Calculated properties

When an In atom (with a share of the trapped electrons; neighbours O at 2.17, 2.20, 2.25, 2.31 and 2.39 Å; nearest metal In at 3.14 Å; 1.89 Å from the defect) at an O vacancy (charge 0; the missing O was bonded to 2 In and 1 Zn; nearest metals In at 1.6 Å, In at 1.9 Å, Zn at 3.4 Å, Zn at 3.4 Å and Zn at 3.5 Å) in InGaZnO$_4$ (amorphous, low density, 5.53 g/cm³) is calculated with r2SCAN (remark: such values missed their lab check, which had only other elements; a learned potential made the glass), the quadrupole coupling C_Q of ¹¹⁵In is -121 MHz and the field-gradient asymmetry η is 0.69.